Calculated properties

compound	symmetry	case	theory	remark	result
beta-gallium oxide	C2/m	nitrogen interstitial (N_i), charge state 0, 1 unpaired electron, defect density 1e20 cm⁻³, isotropic average	HSE06 (partly with r²SCAN force constants) + T-matrix and Boltzmann transport	the same calculation in r2SCAN missed its lab check; leaves out scattering by the defect's spin or reorientation	lattice thermal conductivity at room temperature with a boundary scattering length of 20 nm 5.12 W m-1 K-1; lattice thermal conductivity at room temperature with a boundary scattering length of 100 nm 8.02 W m-1 K-1; lattice thermal conductivity at room temperature with a boundary scattering length of 1000 nm 12.0 W m-1 K-1
glassy In2O3	-	O atom (bonded to 4 In; 3.12 Å from the defect) at interstitial H (charge +1; as a hydroxyl; nearest metals In at 2.4 Å, In at 2.7 Å, In at 2.7 Å, In at 2.8 Å and In at 2.8 Å)	HSE06 on r²SCAN geometries	such values missed their lab check; a learned potential made the glass	nuclear quadrupole coupling constant C_Q of ¹⁷O -1.19 MHz
amorphous Ga-Zn-O with Ga:Zn = 1:1	-	O atom (bonded to 1 Ga and 2 Zn; 1.85 Å from the defect) at interstitial H (charge +1; as a hydroxyl; nearest metals Ga at 2.4 Å, Ga at 2.4 Å, Zn at 2.5 Å, Zn at 2.6 Å and Zn at 2.9 Å)	DFT-r2SCAN	such values missed their lab check; a learned potential made the glass; the sign means little, as η is near 1	nuclear quadrupole coupling constant C_Q of ¹⁷O -4.37 MHz; η_Q 0.95
the gas-phase dissociative electron attachment e⁻ + Zr(tBu)(OMe)3 → Zr(OMe)3 + tBu⁻	-	-	PBE0-D3(BJ)//ωB97X-D3(BJ)	not checked against measurements	0 K thermochemical threshold energy 2.70 eV